First-principles data

According to r²SCAN, ThNi2H6 (11-20) in P6/mmm, no. 191 (spin polarisation off) has a surface energy γ of 1.10 J/m².
According to r²SCAN, the (100) surface of MgCo2O4 (magnesium cobaltite) in Fd-3m, no. 227 (spin polarisation off) (remark: may be polar) has a surface energy γ of 2.18 J/m².
At the r²SCAN level, MgAlH5 in C2221 shows a magnetic moment per atom of 0.00 μB per atom.
According to r²SCAN, NbCoSn half-Heusler has an energy of the ZrBeSi-type phase relative to this phase of 247 meV per atom.
According to r²SCAN, CeHf3O8 in P-1, no. 2 has an atomic volume of 12.2 Å³ per atom.
At the derived from diffusion Monte Carlo on cohesion (with LDA's fixed nodes) and from the RPA on formation and cohesion (on r²SCAN's orbitals) level, orthorhombic BeSiN2 in Pna21 shows a cohesive-energy deficit in the random-phase approximation (RPA) of 0.24 eV/atom.
At the r²SCAN level, HfIrSn in P-62m, no. 189 shows an atomic volume of 18.9 Å³ per atom.
At the HSE level, Li2CaI4 in P4_122, no. 91 shows a calculated VBM–CBM gap of 5.06 eV.
According to r²SCAN, Hf4AlC3 in P6_3/mmc, no. 194 has a calculated VBM–CBM gap of 0.00 eV.
According to r²SCAN, ZnGa2S4 in P-42m has a ΔEf of -0.88 eV/atom.
According to r²SCAN+rVV10, C13H7NF4 (100) in P-1, no. 2 has a surface energy γ of 0.13 J/m².
According to r²SCAN, Ag2GaBS4 (102) in I-4, no. 82 has a surface energy γ of 0.42 J/m².
At the r²SCAN level, Ca5Si2N6 (11-2) in C2/m, no. 12 shows an ionisation energy of 2.79 eV.
At the evGW0 level, double perovskite Ba2ScNbO6 shows a calculated VBM–CBM gap of 4.91 eV.
At the r²SCAN level, Zr3GaO in Cmcm, no. 63 shows a magnetic moment per atom of 0.00 μB per atom.
At the r²SCAN level, Al2Se3 (aluminum selenide) in R-3c, no. 167 shows a bulk modulus of 83 GPa.